Calculated properties

At the DFT-HSE06 level, the (10-10) facet of hafnium silicide Hf<sub>2</sub>Si [P-62m] (12.5 Å film) (remark: doubtful: it includes the strain energy of another functional's geometry) shows a γ<sub>surf</sub> of 2.31 J/m².
According to DFT (LDA), the Ta-Nb-Ni compound Ta<sub>3</sub>NbNi<sub>4</sub> [I4mm] has a density of states within about 0.4 eV of the Fermi energy of 0.608 states/eV per atom.
According to DFT-PBEsol, a sheet of InBiSb<sub>2</sub>Te<sub>6</sub> (remark: doubtful) has an E<sub>vac</sub> − E<sub>VBM</sub> of 5.00 eV.
According to DFT-HSE06, the (100) facet of Au-Cu-In compound AuCuIn [I4mm] (8.5 Å film) (remark: doubtful: it includes the strain energy of another functional's geometry) has a γ<sub>surf</sub> of 0.89 J/m².
At the PET-OMat-S (machine-learned potential) level, the Ni-Ag-Cu-Al compound NiAgCu<sub>2</sub>Al<sub>6</sub> [P3m1] shows a bulk modulus K of 105 GPa.
At the DFT-PBEsol level, a neutral C-site vacancy (VC) (site 2 of 2) in titanium molybdenum carbide TiMoC [R3m] (24-atom cell, from the pure elements) shows an E<sub>form</sub> of 1.91 eV.
At the r2SCAN+D3(BJ) level, Ga<sub>4</sub>SeS<sub>3</sub> [C2/m] shows a computed largest gap near E<sub>F</sub> of 1.880 eV and a computed E<sub>LUMO</sub> − E<sub>HOMO</sub> of 1.880 eV.
According to PET-OMAD-S (machine-learned potential), Pb<sub>8</sub>HgZnSe<sub>8</sub>Te<sub>2</sub> [Amm2] has a formation enthalpy of -0.40 eV per atom.
According to DFT-r2SCAN, famatinite Cu<sub>3</sub>SbS<sub>4</sub> [I-42m] has an a-axis length of 5.372 Å and a lattice parameter c of 10.73 Å. In experiments on it, a = 5.38, c = 10.76 Å (famatinite).
According to DFT-HSE06, a sheet of indium niobium oxide InNbO<sub>3</sub> [R-3] (2 layers) has a computed minimum direct band gap of 1.857 eV.
At the r2SCAN+rVV10 level, P substituting for N in Ca3WN3 [P63/m] (1 in 12) shows a density of states within about 0.4 eV of the Fermi energy of 0.376 states/eV per atom.
At the DFT-PBEsol level, the (11-20) facet of cadmium mercury telluride CdHg<sub>3</sub>Te<sub>4</sub> [R3m] (6.9 Å film) shows a γ<sub>surf</sub> of 0.21 J/m².